Relaxed structures from a DFT study of Co(iPr-dad)2 adsorbed on Co/Si-terminated CoSi(100) precovered with 5.1 Cl per nm²

They can include metastable forms and reference structures, such as a clean host or a free molecule. Learned potentials proposed many of the starting structures, and made any amorphous part.

A slab (C16Cl8Co65H32N4Si64, net moment 0.7 μB), relaxed in rev-vdW-DF2 with the first 64 atoms held:
189
Lattice="12.4992 0 0 0 12.4992 0 0 0 32.5" pbc="T T F"
Co 0 2.219 6
Co 6.25 2.219 6
Co 3.125 5.344 6
Co 9.374 5.344 6
Co 0 8.469 6
Co 6.25 8.469 6
Co 3.125 11.594 6
Co 9.374 11.594 6
Si 0.983 0 6.055
Si 7.232 0 6.055
Si 4.107 3.125 6.055
Si 10.357 3.125 6.055
Si 0.983 6.25 6.055
Si 7.232 6.25 6.055
Si 4.107 9.374 6.055
Si 10.357 9.374 6.055
Si 4.687 0.58 6.874
Si 10.937 0.58 6.874
Co 2.468 1.562 6.929
Co 8.718 1.562 6.929
Si 1.562 3.704 6.874
Si 7.812 3.704 6.874
Co 5.593 4.687 6.929
Co 11.842 4.687 6.929
Si 4.687 6.829 6.874
Si 10.937 6.829 6.874
Co 2.468 7.812 6.929
Co 8.718 7.812 6.929
Si 1.562 9.954 6.874
Si 7.812 9.954 6.874
Co 5.593 10.937 6.929
Co 11.842 10.937 6.929
Co 4.687 2.468 8.21
Co 10.937 2.468 8.21
Co 1.562 5.593 8.21
Co 7.812 5.593 8.21
Co 4.687 8.718 8.21
Co 10.937 8.718 8.21
Co 1.562 11.842 8.21
Co 7.812 11.842 8.21
Si 0.58 1.562 8.264
Si 6.829 1.562 8.264
Si 3.704 4.687 8.264
Si 9.954 4.687 8.264
Si 0.58 7.812 8.264
Si 6.829 7.812 8.264
Si 3.704 10.937 8.264
Si 9.954 10.937 8.264
Co 5.344 0 9.139
Co 11.594 0 9.139
Si 3.125 0.983 9.084
Si 9.374 0.983 9.084
Co 2.219 3.125 9.139
Co 8.469 3.125 9.139
Si 0 4.107 9.084
Si 6.25 4.107 9.084
Co 5.344 6.25 9.139
Co 11.594 6.25 9.139
Si 3.125 7.232 9.084
Si 9.374 7.232 9.084
Co 2.219 9.374 9.139
Co 8.469 9.374 9.139
Si 0 10.357 9.084
Si 6.25 10.357 9.084
Co 0.013 2.217 10.412
Co 6.274 2.217 10.413
Co 3.135 5.359 10.424
Co 9.39 5.353 10.427
Co 0.028 8.471 10.426
Co 6.266 8.463 10.434
Co 3.147 11.587 10.415
Co 9.388 11.586 10.416
Si 4.11 3.116 10.472
Si 10.36 3.124 10.473
Si 7.228 6.248 10.495
Si 0.992 6.262 10.492
Si 4.116 9.344 10.508
Si 10.369 9.365 10.483
Si 0.992 12.497 10.462
Si 7.236 12.488 10.48
Si 4.71 0.555 11.298
Si 10.949 0.56 11.299
Co 2.481 1.542 11.324
Co 8.724 1.551 11.324
Si 1.565 3.692 11.318
Si 7.844 3.676 11.316
Co 5.609 4.636 11.334
Co 11.845 4.668 11.301
Si 4.703 6.81 11.343
Si 10.958 6.822 11.305
Co 8.725 7.806 11.343
Si 1.588 9.932 11.321
Si 7.829 9.918 11.334
Co 5.62 10.882 11.337
Co 11.86 10.903 11.327
Co 2.493 7.807 11.383
Co 1.588 11.873 12.545
Co 4.713 2.475 12.559
Co 10.965 2.496 12.578
Co 1.572 5.623 12.59
Co 7.835 5.574 12.589
Co 11.013 8.741 12.601
Co 7.838 11.831 12.579
Si 3.661 4.668 12.739
Co 4.732 8.726 12.656
Si 3.696 10.919 12.746
Si 0.562 1.541 12.751
Si 6.82 1.52 12.802
Si 9.959 4.631 12.822
Si 9.946 10.885 12.759
Si 0.623 7.788 12.86
Si 6.839 7.759 12.891
Si 9.47 0.889 13.442
Co 5.35 6.137 13.415
Co 11.566 6.191 13.433
Si 9.459 7.133 13.43
Co 5.33 12.416 13.413
Co 11.563 12.444 13.431
Si 3.244 0.899 13.52
Co 8.479 2.973 13.541
Co 2.169 3.06 13.464
Si 6.367 3.983 13.496
Si 0.069 4.07 13.458
Co 2.244 9.324 13.534
Si 0.124 10.315 13.515
Si 6.359 10.282 13.549
Co 8.494 9.242 13.572
Si 3.241 7.151 13.705
Cl 2.498 1.773 15.447
Cl 5.437 4.537 15.402
H 11.395 6.87 15.373
Cl 11.979 11.329 15.425
Cl 5.714 11.375 15.446
Cl 2.572 9.912 15.612
Cl 2.793 6.561 15.737
Cl 8.615 2.932 15.758
Cl 8.943 9.621 15.771
H 9.345 5.314 15.869
H 0.436 5.402 16.532
C 9.087 6.204 16.451
C 11.379 6.89 16.516
H 0.724 8.015 16.557
H 5.243 8.353 16.596
H 11.759 9.02 16.633
H 11.305 4.7 16.699
H 6.971 5.659 16.758
N 9.968 7.069 16.875
C 11.946 5.546 16.989
C 7.752 6.395 16.954
C 12.208 8.076 16.968
H 7.834 11.252 17.144
H 6.149 9.657 17.404
H 10.191 12.006 17.388
H 9.047 0.868 17.473
C 5.538 8.764 17.574
H 5.01 6.092 17.721
N 7.58 7.446 17.697
Co 9.161 8.566 17.788
C 9.387 12.456 17.986
H 12.077 5.538 18.081
H 12.283 8.101 18.067
H 4.619 9.059 18.102
C 8.219 11.481 18.145
H 6.641 0.418 18.384
C 6.309 7.721 18.382
C 5.459 6.48 18.646
N 8.723 10.198 18.696
H 9.798 0.236 18.97
H 10.221 6.09 19.015
C 7.073 12.085 18.959
H 6.037 5.674 19.124
H 6.276 11.349 19.141
H 4.633 6.756 19.316
H 6.606 8.172 19.347
N 9.724 8.036 19.514
C 10.096 6.667 19.938
H 7.408 12.49 19.926
C 8.958 10.149 19.997
H 12.217 7.157 20.113
H 8.026 6.041 20.207
C 9.477 8.929 20.461
C 11.427 6.663 20.694
H 8.758 10.995 20.657
C 8.978 6.008 20.752
H 9.229 4.954 20.939
H 11.738 5.627 20.89
H 9.64 8.715 21.52
H 8.84 6.503 21.725
H 11.34 7.177 21.664

A slab (C16Cl8Co65H32N4Si64, net moment 0.5 μB), relaxed in rev-vdW-DF2 with the first 64 atoms held:
189
Lattice="12.4992 0 0 0 12.4992 0 0 0 32.5" pbc="T T F"
Co 0 2.219 6
Co 6.25 2.219 6
Co 3.125 5.344 6
Co 9.374 5.344 6
Co 0 8.469 6
Co 6.25 8.469 6
Co 3.125 11.594 6
Co 9.374 11.594 6
Si 0.983 0 6.055
Si 7.232 0 6.055
Si 4.107 3.125 6.055
Si 10.357 3.125 6.055
Si 0.983 6.25 6.055
Si 7.232 6.25 6.055
Si 4.107 9.374 6.055
Si 10.357 9.374 6.055
Si 4.687 0.58 6.874
Si 10.937 0.58 6.874
Co 2.468 1.562 6.929
Co 8.718 1.562 6.929
Si 1.562 3.704 6.874
Si 7.812 3.704 6.874
Co 5.593 4.687 6.929
Co 11.842 4.687 6.929
Si 4.687 6.829 6.874
Si 10.937 6.829 6.874
Co 2.468 7.812 6.929
Co 8.718 7.812 6.929
Si 1.562 9.954 6.874
Si 7.812 9.954 6.874
Co 5.593 10.937 6.929
Co 11.842 10.937 6.929
Co 4.687 2.468 8.21
Co 10.937 2.468 8.21
Co 1.562 5.593 8.21
Co 7.812 5.593 8.21
Co 4.687 8.718 8.21
Co 10.937 8.718 8.21
Co 1.562 11.842 8.21
Co 7.812 11.842 8.21
Si 0.58 1.562 8.264
Si 6.829 1.562 8.264
Si 3.704 4.687 8.264
Si 9.954 4.687 8.264
Si 0.58 7.812 8.264
Si 6.829 7.812 8.264
Si 3.704 10.937 8.264
Si 9.954 10.937 8.264
Co 5.344 0 9.139
Co 11.594 0 9.139
Si 3.125 0.983 9.084
Si 9.374 0.983 9.084
Co 2.219 3.125 9.139
Co 8.469 3.125 9.139
Si 0 4.107 9.084
Si 6.25 4.107 9.084
Co 5.344 6.25 9.139
Co 11.594 6.25 9.139
Si 3.125 7.232 9.084
Si 9.374 7.232 9.084
Co 2.219 9.374 9.139
Co 8.469 9.374 9.139
Si 0 10.357 9.084
Si 6.25 10.357 9.084
Co 0.019 2.213 10.422
Co 6.266 2.208 10.415
Co 3.14 5.341 10.415
Co 9.396 5.346 10.408
Co 0.01 8.482 10.423
Co 6.268 8.473 10.415
Co 3.137 11.59 10.426
Co 9.397 11.595 10.434
Si 4.113 3.11 10.479
Si 10.364 3.115 10.473
Si 0.986 6.243 10.48
Si 7.237 6.242 10.466
Si 4.111 9.369 10.479
Si 10.358 9.381 10.502
Si 0.989 12.494 10.491
Si 7.241 12.479 10.494
Si 4.71 0.553 11.319
Si 10.954 0.556 11.342
Co 2.494 1.525 11.336
Co 8.738 1.52 11.331
Si 1.583 3.677 11.318
Si 7.824 3.676 11.298
Co 5.608 4.646 11.32
Co 11.862 4.651 11.327
Si 4.705 6.804 11.304
Si 10.959 6.815 11.304
Co 2.478 7.782 11.333
Co 8.733 7.778 11.332
Si 1.576 9.941 11.329
Si 7.844 9.935 11.33
Co 5.624 10.901 11.334
Co 11.842 10.947 11.367
Co 7.834 5.608 12.548
Co 4.723 2.494 12.58
Co 10.971 2.479 12.57
Co 1.589 5.619 12.578
Co 4.707 8.745 12.572
Co 10.949 8.739 12.611
Co 1.598 11.887 12.614
Co 7.864 11.866 12.62
Si 9.931 4.661 12.747
Si 6.791 7.769 12.74
Si 0.566 1.528 12.786
Si 6.81 1.526 12.785
Si 3.682 4.649 12.767
Si 0.557 7.779 12.774
Si 3.687 10.899 12.771
Si 9.962 10.89 12.904
Co 2.202 3.041 13.448
Co 8.459 3.06 13.409
Co 5.335 6.156 13.418
Co 11.571 6.174 13.426
Co 5.334 12.407 13.443
Si 3.264 0.918 13.544
Si 9.473 0.937 13.526
Si 0.121 4.035 13.525
Si 6.376 4.037 13.527
Si 3.26 7.138 13.504
Si 9.481 7.128 13.506
Co 2.188 9.295 13.458
Co 8.43 9.273 13.455
Si 0.099 10.303 13.474
Si 6.359 10.273 13.532
Co 11.58 12.419 13.633
Cl 8.794 2.014 15.445
Cl 11.806 5.027 15.446
Cl 2.64 1.851 15.488
Cl 5.641 4.92 15.467
Cl 8.529 7.729 15.46
Cl 2.615 7.961 15.472
Cl 5.541 11.13 15.49
H 12.34 10.031 15.799
Cl 11.917 0.555 15.861
H 9.678 9.625 16.206
H 11.068 8.05 16.587
H 0.309 7.808 16.786
C 9.902 10.497 16.821
H 6.808 0.805 16.939
C 12.237 9.885 16.901
H 7.845 11.303 16.909
H 1.881 9.836 17.034
H 11.512 2.782 17.101
C 11.952 8.399 17.137
C 8.891 11.442 17.196
N 11.099 10.748 17.279
H 1.194 11.433 17.381
C 1.048 10.354 17.525
H 0.843 4.373 17.555
H 1.439 2.711 17.765
N 9.318 12.457 17.901
C 6.928 0.79 18.029
H 8.752 1.923 18.084
C 11.809 2.953 18.145
Co 11.25 12.456 18.069
C 0.753 3.467 18.17
H 10.873 4.899 18.199
H 11.801 8.187 18.208
H 6.346 1.629 18.439
H 6.492 12.357 18.421
C 8.382 0.955 18.459
H 1.098 10.128 18.6
N 11.735 1.633 18.811
H 9.804 3.593 18.752
C 10.84 3.961 18.771
H 1.07 3.717 19.195
H 11.642 9.788 19.434
H 11.109 4.185 19.815
N 11.736 11.824 19.777
C 8.495 0.964 19.987
H 9.349 10.519 19.953
C 12.102 1.567 20.084
H 9.535 1.06 20.319
C 11.5 10.456 20.29
H 8.073 0.04 20.409
H 7.922 1.814 20.384
C 12.061 0.282 20.642
H 12.413 2.449 20.647
C 10.054 10.293 20.763
H 9.884 9.257 21.091
H 1.033 10.25 21.067
C 12.498 10.04 21.373
H 12.404 8.958 21.545
H 9.842 10.966 21.608
H 12.26 0.081 21.695
H 12.307 10.54 22.333

A slab (C16Cl8Co65H32N4Si64, net moment 0.7 μB), relaxed in rev-vdW-DF2 with the first 64 atoms held:
189
Lattice="12.4992 0 0 0 12.4992 0 0 0 32.5" pbc="T T F"
Co 0 2.219 6
Co 6.25 2.219 6
Co 3.125 5.344 6
Co 9.374 5.344 6
Co 0 8.469 6
Co 6.25 8.469 6
Co 3.125 11.594 6
Co 9.374 11.594 6
Si 0.983 0 6.055
Si 7.232 0 6.055
Si 4.107 3.125 6.055
Si 10.357 3.125 6.055
Si 0.983 6.25 6.055
Si 7.232 6.25 6.055
Si 4.107 9.374 6.055
Si 10.357 9.374 6.055
Si 4.687 0.58 6.874
Si 10.937 0.58 6.874
Co 2.468 1.562 6.929
Co 8.718 1.562 6.929
Si 1.562 3.704 6.874
Si 7.812 3.704 6.874
Co 5.593 4.687 6.929
Co 11.842 4.687 6.929
Si 4.687 6.829 6.874
Si 10.937 6.829 6.874
Co 2.468 7.812 6.929
Co 8.718 7.812 6.929
Si 1.562 9.954 6.874
Si 7.812 9.954 6.874
Co 5.593 10.937 6.929
Co 11.842 10.937 6.929
Co 4.687 2.468 8.21
Co 10.937 2.468 8.21
Co 1.562 5.593 8.21
Co 7.812 5.593 8.21
Co 4.687 8.718 8.21
Co 10.937 8.718 8.21
Co 1.562 11.842 8.21
Co 7.812 11.842 8.21
Si 0.58 1.562 8.264
Si 6.829 1.562 8.264
Si 3.704 4.687 8.264
Si 9.954 4.687 8.264
Si 0.58 7.812 8.264
Si 6.829 7.812 8.264
Si 3.704 10.937 8.264
Si 9.954 10.937 8.264
Co 5.344 0 9.139
Co 11.594 0 9.139
Si 3.125 0.983 9.084
Si 9.374 0.983 9.084
Co 2.219 3.125 9.139
Co 8.469 3.125 9.139
Si 0 4.107 9.084
Si 6.25 4.107 9.084
Co 5.344 6.25 9.139
Co 11.594 6.25 9.139
Si 3.125 7.232 9.084
Si 9.374 7.232 9.084
Co 2.219 9.374 9.139
Co 8.469 9.374 9.139
Si 0 10.357 9.084
Si 6.25 10.357 9.084
Co 0.015 2.219 10.409
Co 6.264 2.211 10.412
Co 3.136 5.355 10.424
Co 9.384 5.354 10.426
Co 0.028 8.472 10.424
Co 6.266 8.471 10.431
Co 3.156 11.589 10.42
Co 9.39 11.581 10.421
Si 4.107 3.12 10.471
Si 10.353 3.122 10.476
Si 7.226 6.243 10.509
Si 0.99 6.261 10.488
Si 4.114 9.357 10.508
Si 10.371 9.366 10.484
Si 0.995 12.492 10.464
Si 7.242 12.488 10.476
Si 4.71 0.549 11.311
Si 10.953 0.554 11.298
Co 2.472 1.537 11.328
Co 8.736 1.516 11.322
Si 1.569 3.691 11.318
Si 7.827 3.677 11.313
Co 5.607 4.63 11.338
Co 11.842 4.67 11.3
Si 4.697 6.81 11.318
Si 10.956 6.825 11.3
Co 8.723 7.808 11.342
Si 1.594 9.931 11.325
Si 7.835 9.931 11.335
Co 5.614 10.919 11.336
Co 11.874 10.901 11.327
Co 2.488 7.806 11.37
Co 4.688 2.449 12.544
Co 10.965 2.485 12.568
Co 1.573 5.622 12.583
Co 7.828 5.583 12.62
Co 4.73 8.713 12.643
Co 11.015 8.743 12.6
Co 1.612 11.864 12.552
Co 7.86 11.858 12.589
Si 0.56 1.539 12.75
Si 6.795 1.533 12.759
Si 9.959 4.639 12.826
Si 3.676 4.66 12.769
Si 3.723 10.906 12.808
Si 9.956 10.903 12.759
Si 0.621 7.787 12.861
Si 6.855 7.763 12.896
Co 8.466 3.022 13.41
Si 0.066 4.065 13.449
Co 5.346 6.156 13.367
Co 11.57 6.192 13.427
Si 9.462 7.146 13.426
Co 11.584 12.434 13.422
Si 3.233 0.887 13.519
Si 9.501 0.913 13.532
Co 2.169 3.065 13.469
Co 2.24 9.308 13.534
Si 0.129 10.318 13.524
Si 6.359 10.272 13.459
Co 5.367 12.356 13.542
Si 6.353 3.99 13.596
Co 8.5 9.255 13.57
Si 3.226 7.141 13.657
H 11.359 6.72 15.297
Cl 2.47 1.742 15.42
Cl 11.975 11.334 15.437
Cl 8.808 1.915 15.468
Cl 5.657 3.877 15.637
Cl 2.526 9.848 15.631
H 9.21 5.268 15.723
Cl 2.964 6.465 15.697
Cl 9.025 9.646 15.747
Cl 5.545 12.459 15.714
H 5.304 8.403 16.121
C 8.985 6.176 16.294
H 6.794 5.868 16.402
C 11.321 6.731 16.447
H 0.331 5.197 16.456
H 0.723 7.751 16.534
H 11.818 8.842 16.534
H 11.18 4.54 16.6
C 7.64 6.495 16.698
N 9.914 6.973 16.767
H 6.25 9.767 16.784
C 11.841 5.365 16.908
C 12.197 7.881 16.907
C 5.582 8.934 17.044
H 8.068 11.325 17.17
H 4.974 6.253 17.514
N 7.529 7.532 17.476
H 4.661 9.35 17.473
Co 9.178 8.493 17.705
H 10.338 12.119 17.759
H 9.138 0.916 17.985
H 11.964 5.337 18
H 12.234 7.927 18.007
C 6.239 7.966 18.032
C 8.325 11.427 18.232
C 5.319 6.802 18.399
C 9.47 12.436 18.354
H 6.676 0.287 18.477
N 8.8 10.094 18.69
H 10.093 5.897 18.837
H 4.426 7.204 18.898
H 6.28 11.121 18.936
H 6.5 8.518 18.952
C 7.067 11.887 18.973
H 5.813 6.097 19.085
H 9.785 0.049 19.404
N 9.672 7.84 19.413
C 9.959 6.435 19.782
H 7.855 5.899 19.924
C 9.002 9.96 19.992
H 7.27 12.138 20.026
H 12.092 6.813 20.063
C 9.451 8.696 20.401
C 8.776 5.795 20.513
C 11.257 6.326 20.586
H 8.968 4.723 20.664
H 11.512 5.267 20.735
H 8.821 10.776 20.694
H 9.577 8.42 21.45
H 8.613 6.255 21.499
H 11.157 6.788 21.579

A slab (C16Cl8Co65H32N4Si64, net moment 1.8 μB), relaxed in rev-vdW-DF2 with the first 64 atoms held:
189
Lattice="12.4992 0 0 0 12.4992 0 0 0 32.5" pbc="T T F"
Co 0 2.219 6
Co 6.25 2.219 6
Co 3.125 5.344 6
Co 9.374 5.344 6
Co 0 8.469 6
Co 6.25 8.469 6
Co 3.125 11.594 6
Co 9.374 11.594 6
Si 0.983 0 6.055
Si 7.232 0 6.055
Si 4.107 3.125 6.055
Si 10.357 3.125 6.055
Si 0.983 6.25 6.055
Si 7.232 6.25 6.055
Si 4.107 9.374 6.055
Si 10.357 9.374 6.055
Si 4.687 0.58 6.874
Si 10.937 0.58 6.874
Co 2.468 1.562 6.929
Co 8.718 1.562 6.929
Si 1.562 3.704 6.874
Si 7.812 3.704 6.874
Co 5.593 4.687 6.929
Co 11.842 4.687 6.929
Si 4.687 6.829 6.874
Si 10.937 6.829 6.874
Co 2.468 7.812 6.929
Co 8.718 7.812 6.929
Si 1.562 9.954 6.874
Si 7.812 9.954 6.874
Co 5.593 10.937 6.929
Co 11.842 10.937 6.929
Co 4.687 2.468 8.21
Co 10.937 2.468 8.21
Co 1.562 5.593 8.21
Co 7.812 5.593 8.21
Co 4.687 8.718 8.21
Co 10.937 8.718 8.21
Co 1.562 11.842 8.21
Co 7.812 11.842 8.21
Si 0.58 1.562 8.264
Si 6.829 1.562 8.264
Si 3.704 4.687 8.264
Si 9.954 4.687 8.264
Si 0.58 7.812 8.264
Si 6.829 7.812 8.264
Si 3.704 10.937 8.264
Si 9.954 10.937 8.264
Co 5.344 0 9.139
Co 11.594 0 9.139
Si 3.125 0.983 9.084
Si 9.374 0.983 9.084
Co 2.219 3.125 9.139
Co 8.469 3.125 9.139
Si 0 4.107 9.084
Si 6.25 4.107 9.084
Co 5.344 6.25 9.139
Co 11.594 6.25 9.139
Si 3.125 7.232 9.084
Si 9.374 7.232 9.084
Co 2.219 9.374 9.139
Co 8.469 9.374 9.139
Si 0 10.357 9.084
Si 6.25 10.357 9.084
Co 0.015 2.22 10.418
Co 6.267 2.219 10.417
Co 3.142 5.344 10.418
Co 9.388 5.343 10.422
Co 0.018 8.469 10.418
Co 6.267 8.467 10.419
Co 3.142 11.592 10.419
Co 9.392 11.594 10.416
Si 4.112 3.114 10.48
Si 10.361 3.117 10.484
Si 0.988 6.242 10.483
Si 7.237 6.239 10.49
Si 4.113 9.364 10.485
Si 10.363 9.365 10.482
Si 0.989 12.489 10.483
Si 7.237 12.489 10.482
Si 4.705 0.552 11.32
Si 10.956 0.559 11.315
Co 2.487 1.526 11.334
Co 8.736 1.528 11.332
Si 1.58 3.681 11.318
Si 7.833 3.683 11.323
Co 5.615 4.65 11.334
Co 11.862 4.654 11.333
Si 4.708 6.806 11.321
Si 10.955 6.807 11.32
Co 2.49 7.779 11.335
Co 8.739 7.777 11.333
Si 1.581 9.93 11.324
Si 7.83 9.928 11.319
Co 5.614 10.899 11.335
Co 11.864 10.904 11.329
Co 4.714 2.491 12.578
Co 10.967 2.499 12.588
Co 1.592 5.624 12.583
Co 7.845 5.624 12.603
Co 4.721 8.745 12.588
Co 10.974 8.752 12.584
Co 1.596 11.873 12.585
Co 7.844 11.869 12.58
Si 0.559 1.53 12.77
Si 6.805 1.525 12.771
Si 9.934 4.648 12.783
Si 3.678 4.651 12.76
Si 0.562 7.779 12.777
Si 6.811 7.776 12.792
Si 3.685 10.902 12.777
Si 9.936 10.905 12.77
Co 2.2 3.043 13.444
Co 5.323 6.161 13.445
Co 11.577 6.169 13.445
Co 8.461 9.291 13.442
Co 5.328 12.414 13.447
Co 11.578 12.419 13.439
Si 3.25 0.915 13.548
Si 9.499 0.908 13.524
Co 8.446 3.036 13.451
Si 0.124 4.04 13.533
Si 6.368 4.028 13.529
Si 3.249 7.162 13.539
Si 9.505 7.172 13.534
Co 2.2 9.294 13.455
Si 0.123 10.3 13.54
Si 6.381 10.289 13.544
Cl 2.498 1.816 15.482
Cl 8.726 1.753 15.49
Cl 5.488 4.857 15.466
Cl 11.888 4.975 15.487
Cl 2.554 8.06 15.49
Cl 8.839 8.176 15.504
Cl 5.644 11.187 15.489
Cl 11.857 11.279 15.49
H 12.362 8.845 16.716
H 8.3 3.991 16.909
H 6.334 8.204 17.02
H 6.924 6.148 17.127
H 11.645 7.28 17.157
H 10.548 3.209 17.266
C 8.567 4.779 17.619
C 12.15 8.172 17.558
C 7.807 5.975 17.741
H 0.605 7.86 18.009
C 6.226 8.27 18.111
H 10.322 9.141 18.096
C 10.444 3.462 18.336
H 5.798 9.257 18.335
H 12.046 10.856 18.264
H 12.321 4.559 18.401
N 9.627 4.693 18.404
H 5.507 7.503 18.443
H 8.245 8.908 18.449
H 8.737 2.122 18.591
N 8.254 6.849 18.618
C 11.274 8.881 18.594
H 12.464 2.826 18.766
C 7.561 8.131 18.84
H 10.321 1.376 18.901
C 11.833 3.715 18.91
C 9.73 2.295 19.028
C 11.919 10.164 19.106
Co 9.959 6.325 19.317
H 0.418 9.975 19.531
N 10.927 7.905 19.641
H 11.297 10.661 19.867
H 11.787 3.936 19.988
H 9.609 2.485 20.105
C 7.403 8.355 20.346
H 7.009 9.364 20.533
H 7.859 4.864 20.717
H 6.696 7.623 20.766
C 11.353 8.015 20.89
H 8.364 8.248 20.866
N 10.18 6.041 21.197
H 11.966 8.849 21.233
H 10.066 4.005 21.5
C 8.122 4.857 21.783
C 10.947 6.968 21.754
C 9.641 4.91 21.968
H 7.716 3.943 22.24
H 7.65 5.729 22.262
H 11.247 6.939 22.802
C 10.022 4.893 23.446
H 11.111 4.864 23.594
H 9.599 3.993 23.913
H 9.616 5.768 23.977

A slab (C16Cl8Co65H32N4Si64), relaxed in rev-vdW-DF2 with the first 64 atoms held:
189
Lattice="12.4992 0 0 0 12.4992 0 0 0 32.5" pbc="T T F"
Co 0 2.219 6
Co 6.25 2.219 6
Co 3.125 5.344 6
Co 9.374 5.344 6
Co 0 8.469 6
Co 6.25 8.469 6
Co 3.125 11.594 6
Co 9.374 11.594 6
Si 0.983 0 6.055
Si 7.232 0 6.055
Si 4.107 3.125 6.055
Si 10.357 3.125 6.055
Si 0.983 6.25 6.055
Si 7.232 6.25 6.055
Si 4.107 9.374 6.055
Si 10.357 9.374 6.055
Si 4.687 0.58 6.874
Si 10.937 0.58 6.874
Co 2.468 1.562 6.929
Co 8.718 1.562 6.929
Si 1.562 3.704 6.874
Si 7.812 3.704 6.874
Co 5.593 4.687 6.929
Co 11.842 4.687 6.929
Si 4.687 6.829 6.874
Si 10.937 6.829 6.874
Co 2.468 7.812 6.929
Co 8.718 7.812 6.929
Si 1.562 9.954 6.874
Si 7.812 9.954 6.874
Co 5.593 10.937 6.929
Co 11.842 10.937 6.929
Co 4.687 2.468 8.21
Co 10.937 2.468 8.21
Co 1.562 5.593 8.21
Co 7.812 5.593 8.21
Co 4.687 8.718 8.21
Co 10.937 8.718 8.21
Co 1.562 11.842 8.21
Co 7.812 11.842 8.21
Si 0.58 1.562 8.264
Si 6.829 1.562 8.264
Si 3.704 4.687 8.264
Si 9.954 4.687 8.264
Si 0.58 7.812 8.264
Si 6.829 7.812 8.264
Si 3.704 10.937 8.264
Si 9.954 10.937 8.264
Co 5.344 0 9.139
Co 11.594 0 9.139
Si 3.125 0.983 9.084
Si 9.374 0.983 9.084
Co 2.219 3.125 9.139
Co 8.469 3.125 9.139
Si 0 4.107 9.084
Si 6.25 4.107 9.084
Co 5.344 6.25 9.139
Co 11.594 6.25 9.139
Si 3.125 7.232 9.084
Si 9.374 7.232 9.084
Co 2.219 9.374 9.139
Co 8.469 9.374 9.139
Si 0 10.357 9.084
Si 6.25 10.357 9.084
Co 0.016 2.217 10.421
Co 6.266 2.218 10.418
Co 3.142 5.345 10.418
Co 9.392 5.343 10.417
Co 0.019 8.47 10.418
Co 6.264 8.469 10.419
Co 3.14 11.592 10.422
Co 9.392 11.593 10.417
Si 4.112 3.116 10.483
Si 10.363 3.114 10.486
Si 0.988 6.241 10.484
Si 7.238 6.242 10.481
Si 4.112 9.366 10.487
Si 10.363 9.365 10.482
Si 0.987 12.488 10.488
Si 7.238 12.49 10.48
Si 4.706 0.556 11.32
Si 10.955 0.556 11.323
Co 2.488 1.527 11.334
Co 8.739 1.528 11.331
Si 1.58 3.682 11.318
Si 7.832 3.681 11.317
Co 5.613 4.653 11.329
Co 11.862 4.651 11.334
Si 4.707 6.808 11.32
Si 10.955 6.805 11.319
Co 2.49 7.778 11.336
Co 8.738 7.777 11.332
Si 1.584 9.931 11.324
Si 7.829 9.93 11.319
Co 5.612 10.903 11.333
Co 11.864 10.902 11.335
Co 4.72 2.501 12.585
Co 10.968 2.496 12.593
Co 1.594 5.621 12.585
Co 7.846 5.622 12.58
Co 4.721 8.75 12.593
Co 10.967 8.744 12.581
Co 1.593 11.872 12.597
Co 7.843 11.873 12.579
Si 0.557 1.524 12.781
Si 6.808 1.527 12.768
Si 3.685 4.657 12.776
Si 9.932 4.652 12.775
Si 0.558 7.777 12.775
Si 6.811 7.779 12.773
Si 3.687 10.898 12.788
Si 9.93 10.901 12.766
Co 2.201 3.047 13.445
Co 8.45 3.04 13.445
Co 5.332 6.166 13.44
Co 11.576 6.169 13.444
Co 8.452 9.293 13.444
Co 5.329 12.414 13.448
Si 3.252 0.913 13.524
Si 9.488 0.915 13.539
Si 0.122 4.043 13.539
Si 6.377 4.039 13.525
Si 3.254 7.162 13.54
Si 9.499 7.165 13.544
Co 2.2 9.287 13.454
Si 0.12 10.282 13.534
Si 6.379 10.293 13.539
Co 11.567 12.415 13.454
Cl 8.681 1.819 15.489
Cl 2.507 1.89 15.471
Cl 5.693 4.973 15.49
Cl 11.864 4.973 15.481
Cl 2.511 8.038 15.506
Cl 8.756 8.063 15.48
Cl 11.792 11.147 15.482
Cl 5.717 11.255 15.511
H 11.45 1.549 16.376
H 3.397 11.16 16.842
H 1.737 11.794 16.811
H 3.283 4.669 16.907
H 0.369 2.318 17.104
C 11.86 1.926 17.325
C 2.459 11.224 17.411
H 2.068 10.204 17.544
H 5.229 3.048 17.611
H 11.227 2.754 17.679
H 1.597 6.16 17.805
H 0.981 4.508 17.924
H 10.025 12.446 17.872
H 12.478 12.463 17.923
C 3.154 4.685 18.005
H 5.034 0.476 18.096
C 4.362 2.59 18.097
H 4.149 6.595 18.122
C 4.222 1.186 18.269
C 1.75 5.194 18.308
C 11.924 0.808 18.369
H 5.243 5.228 18.403
N 3.301 3.279 18.457
N 2.995 0.812 18.6
C 4.229 5.604 18.593
C 10.54 0.315 18.77
C 2.695 11.873 18.778
H 4.703 11.024 19.021
Co 1.876 2.207 19.107
H 9.931 1.128 19.195
H 1.59 5.331 19.389
H 1.757 11.846 19.352
N 0.252 1.315 19.471
H 10.588 11.986 19.492
C 3.764 11.13 19.582
H 4.097 5.727 19.679
H 3.403 10.116 19.806
H 3.974 11.642 20.534
C 12.345 1.414 20.719
N 1.648 2.843 20.828
H 3.152 4.252 20.823
H 11.413 0.973 21.08
H 4.168 2.032 21.241
C 0.7 2.209 21.521
C 2.688 3.592 21.565
C 3.762 2.626 22.072
H 1.295 5.093 22.313
H 4.587 3.185 22.538
H 0.603 2.293 22.605
C 2.118 4.466 22.683
H 3.342 1.937 22.822
H 2.911 5.127 23.063
H 1.751 3.873 23.533
